Calculated properties

HfSSe (P3m1); HISS+SOC; calculated min. direct gap 1.722 eV
MgZnHg2S4 (I-42m); HISS; calculated min. direct gap 2.317 eV; hole effective mass mh* harmonically averaged over directions 0.400 m_e; GH 22.97 GPa; VRH Young's modulus 61.96 GPa; second-order elastic constant C11 87.75 GPa; second-order elastic constant C12 59.54 GPa
MgPb₂SnSe₄ (C2/m), P = 1 GPa; DFT-LDA; calculated min. direct gap 0.425 eV
ZrS2 (R-3m), +1.5% biaxial strain in the (0001) plane; r2SCAN0; calculated min. direct gap 3.270 eV
AlBN₂ (Cm), -1.5% isotropic strain within the (001) plane; HSE; calculated min. direct gap 4.818 eV
rock-salt zinc(II) oxide, ε_[001] = +1.5%, uniaxial; HSE; calculated min. direct gap 3.635 eV [experiment: unstrained ZnO (adamantine, P63mc): band gap = 3.3 eV (300 K)]
HfZr2S2Se4 (P3m1); r²SCAN; calculated min. direct gap 1.224 eV
tetragonal zircon BiVO4 (I41/amd); HSE; calculated min. direct gap 3.862 eV